First-principles data

Ga6Se5S (Cm), isolated sheet, 1 monolayer
functional: HISS
remark: doubtful
me*: 0.44 m0

(001)-oriented Mg2CuAs2O8 surface (P-1), d_slab = 6.2 Å
functional: HSE06
net magnetization: 0.1 μ_B/atom